Computed values

r²SCAN+rVV10 gives tetragonal P42/nmc HfO2 with Y and W substituting 6.25% and 3.12% of the cations, respectively (no applied stress, one SQS realization with cell contents Hf29Y2WO64) (remark: the tetragonal cell is distorted, and is tetragonal only on average) an average Bader charge per Y atom of 2.26 e, an average Bader charge per Hf atom of 2.74 e, an average Bader charge per W atom of 3.10 e and an average Bader charge per O atom of -1.36 e.
r²SCAN+rVV10 gives Y/W co-doped orthorhombic Pbcn HfO2 with 12.5% Y and 6.25% W on the cation sites (no applied stress, one SQS realization with cell contents Hf26Y4W2O64) an average Bader charge per Y atom of 2.26 e, an average Bader charge per Hf atom of 2.73 e, an average Bader charge per W atom of 3.15 e and an average Bader charge per O atom of -1.35 e.
r²SCAN+rVV10 predicts that monoclinic P21/c ZrO2 with 12.5% cation-site Y doping and 3.12% of O sites vacant for charge compensation (epitaxially strained to the (111) plane of the polar phase at +2% biaxial strain, in its own lowest-energy orientation, single Zr28Y4O62 SQS) has an average Bader charge per Y atom of 2.25 e.